DFT results

| crystal | symmetry | case | functional | remark | result |
|---|---|---|---|---|---|
| Si2 Sm2 Tm1 | P4/mbm, No. 127 | interstitial N atom | DFT-r2SCAN | in a cell of 20 atoms | binding energy of an extra nitrogen atom to the host lattice 3.48 eV; ΔV_rel(N_i) 2.6 Å^3 |
| N8 Y5 Zr3 | R-3m, No. 166 | N self-interstitial | DFT-r2SCAN | - | binding energy of an extra nitrogen atom to the host lattice -2.16 eV; ΔV_rel(N_i) 11.2 Å^3; change in total cell magnetisation on addition of one nitrogen atom 0.00 μ_B |
| Hf3 Hg1 Pd12 | P4/mmm, No. 123 | interstitial N atom | DFT-r2SCAN | - | binding energy of an extra nitrogen atom to the host lattice -1.26 eV; ΔV_rel(N_i) 9.3 Å^3; change in total cell magnetisation on addition of one nitrogen atom 0.00 μ_B |
| Fe4Pt | I4/m | interstitial N | DFT-r2SCAN | - | binding energy of an extra nitrogen atom to the host lattice -0.73 eV; ΔV_rel(N_i) 8.7 Å^3; change in total cell magnetisation on addition of one nitrogen atom 0.02 μ_B |
| Pr2 Si3 Zn6 | P-62m, No. 189 | interstitial N atom | DFT-r2SCAN | 4f moments left out | binding energy of an extra nitrogen atom to the host lattice -0.31 eV; ΔV_rel(N_i) 10.4 Å^3; change in total cell magnetisation on addition of one nitrogen atom 0.00 μ_B |
| In4As3P | Pmm2 | interstitial N | r2SCAN+rVV10 | - | binding energy of an extra nitrogen atom to the host lattice -2.12 eV; ΔV_rel(N_i) 12.8 Å^3; change in total cell magnetisation on addition of one nitrogen atom 1 μ_B |
| Cu1 Ti1 V1 | P4/nmm, No. 129 | interstitial N atom | DFT-r2SCAN | - | binding energy of an extra nitrogen atom to the host lattice 3.37 eV; ΔV_rel(N_i) 4.2 Å^3; change in total cell magnetisation on addition of one nitrogen atom 0.00 μ_B |
| MnFe4Si3 | Amm2 | interstitial N | DFT-r2SCAN | - | binding energy of an extra nitrogen atom to the host lattice 0.21 eV; ΔV_rel(N_i) 1.3 Å^3; change in total cell magnetisation on addition of one nitrogen atom -1.94 μ_B |
| NaLi2In6 | Immm | interstitial N | DFT-r2SCAN | - | binding energy of an extra nitrogen atom to the host lattice -0.39 eV; ΔV_rel(N_i) 5.0 Å^3; change in total cell magnetisation on addition of one nitrogen atom 0.00 μ_B |
| beta-PtO2 | - | interstitial N atom | DFT-r2SCAN | - | binding energy of an extra nitrogen atom to the host lattice -3.73 eV; ΔV_rel(N_i) 10.0 Å^3; change in total cell magnetisation on addition of one nitrogen atom 1 μ_B |
| Al1 C2 Nb3 | P63/mmc, No. 194 | interstitial N atom | DFT-r2SCAN | - | binding energy of an extra nitrogen atom to the host lattice 1.25 eV; ΔV_rel(N_i) 3.5 Å^3; change in total cell magnetisation on addition of one nitrogen atom 0.00 μ_B |
| Ba2Pd9Sb3 | C2/c | interstitial N | DFT-r2SCAN | - | binding energy of an extra nitrogen atom to the host lattice -1.69 eV; ΔV_rel(N_i) 21.8 Å^3; change in total cell magnetisation on addition of one nitrogen atom 0.00 μ_B |
| C2 Nb1 V2 | R-3m, No. 166 | interstitial N atom | DFT-r2SCAN | - | binding energy of an extra nitrogen atom to the host lattice 1.07 eV; ΔV_rel(N_i) 3.0 Å^3; change in total cell magnetisation on addition of one nitrogen atom 0.00 μ_B |
| Cu4 Hf3 Si2 | P-62m, No. 189 | interstitial N atom | DFT-r2SCAN | - | binding energy of an extra nitrogen atom to the host lattice 1.02 eV; ΔV_rel(N_i) 6.8 Å^3; change in total cell magnetisation on addition of one nitrogen atom 0.00 μ_B |
| orthorhombic Fe3B | - | interstitial N atom | DFT-r2SCAN | - | binding energy of an extra nitrogen atom to the host lattice -1.00 eV; ΔV_rel(N_i) 5.7 Å^3; change in total cell magnetisation on addition of one nitrogen atom -0.65 μ_B |
| Ni5 Si2 | Cccm, No. 66 | interstitial N atom | DFT-r2SCAN | - | binding energy of an extra nitrogen atom to the host lattice -1.37 eV; ΔV_rel(N_i) 7.8 Å^3; change in total cell magnetisation on addition of one nitrogen atom 0.00 μ_B |
| Au1 Pt7 | Fm-3m, No. 225 | interstitial N atom | DFT-r2SCAN | - | binding energy of an extra nitrogen atom to the host lattice -1.55 eV; ΔV_rel(N_i) 11.6 Å^3; change in total cell magnetisation on addition of one nitrogen atom 0.00 μ_B |
| polar orthorhombic ZrO2 | - | interstitial N atom | SCAN | may include the filling of a band | binding energy of an extra nitrogen atom to the host lattice -4.76 eV |
| MAX-phase V2GaC | - | interstitial N atom | DFT-r2SCAN | - | binding energy of an extra nitrogen atom to the host lattice -0.22 eV; ΔV_rel(N_i) 6.2 Å^3; change in total cell magnetisation on addition of one nitrogen atom 0.00 μ_B |
| ordered Ge0.1875Si0.8125 | P1, No. 1 | interstitial N atom | DFT-r2SCAN | - | binding energy of an extra nitrogen atom to the host lattice -1.00 eV; ΔV_rel(N_i) 5.3 Å^3; change in total cell magnetisation on addition of one nitrogen atom 1 μ_B |
| Ni2GeSi | P21/m | interstitial N | DFT-r2SCAN | sensitive to the k-mesh | binding energy of an extra nitrogen atom to the host lattice -1.69 eV |
| Ti2GeSi | P21/m | interstitial N | DFT-r2SCAN | - | binding energy of an extra nitrogen atom to the host lattice -0.32 eV; ΔV_rel(N_i) 6.7 Å^3; change in total cell magnetisation on addition of one nitrogen atom 0.00 μ_B |
| Al1 C1 Nb3 | Cmcm, No. 63 | interstitial N atom | DFT-r2SCAN | - | binding energy of an extra nitrogen atom to the host lattice 1.04 eV; ΔV_rel(N_i) 6.3 Å^3; change in total cell magnetisation on addition of one nitrogen atom 0.00 μ_B |
| Ag1 O3 Ta1 | R-3c, No. 167 | interstitial N atom | DFT-r2SCAN | - | binding energy of an extra nitrogen atom to the host lattice -3.93 eV; ΔV_rel(N_i) 5.9 Å^3; change in total cell magnetisation on addition of one nitrogen atom 1 μ_B |
| fluorite-type CoSi2 | - | interstitial N atom | DFT-r2SCAN | - | binding energy of an extra nitrogen atom to the host lattice -1.45 eV; ΔV_rel(N_i) 10.5 Å^3; change in total cell magnetisation on addition of one nitrogen atom 0.00 μ_B |
| beta-SrAl2O4 | P63, No. 173 | interstitial N atom | DFT-r2SCAN | with one O atom pushed out of its site | binding energy of an extra nitrogen atom to the host lattice -4.03 eV; ΔV_rel(N_i) 4.3 Å^3 |
| ordered Hg0.25Zn0.75O | Pmn21, No. 31 | interstitial N atom | DFT-r2SCAN | may include the filling of a band | binding energy of an extra nitrogen atom to the host lattice -3.51 eV |
| Co1 Ga1 Sn1 | F-43m, No. 216 | interstitial N atom | DFT-r2SCAN | - | binding energy of an extra nitrogen atom to the host lattice -1.33 eV; ΔV_rel(N_i) 15.4 Å^3; change in total cell magnetisation on addition of one nitrogen atom 1.05 μ_B |
| Pd6Al5 | Immm | interstitial N | DFT-r2SCAN | with the framework broken | binding energy of an extra nitrogen atom to the host lattice -0.48 eV |
| ordered Hf2.5Zr0.5C2 | C2/m, No. 12 | interstitial N atom | DFT-r2SCAN | - | binding energy of an extra nitrogen atom to the host lattice 4.78 eV; ΔV_rel(N_i) -1.5 Å^3; change in total cell magnetisation on addition of one nitrogen atom 0.00 μ_B |
| Co1 Mn3 Si4 | R3, No. 146 | interstitial N atom | DFT-r2SCAN | - | binding energy of an extra nitrogen atom to the host lattice -1.55 eV; ΔV_rel(N_i) 8.3 Å^3; change in total cell magnetisation on addition of one nitrogen atom -1.94 μ_B |
| TiSiO4 | F-43m | interstitial N | DFT-r2SCAN | with one O atom pushed out of its site, with the framework broken | binding energy of an extra nitrogen atom to the host lattice -3.48 eV |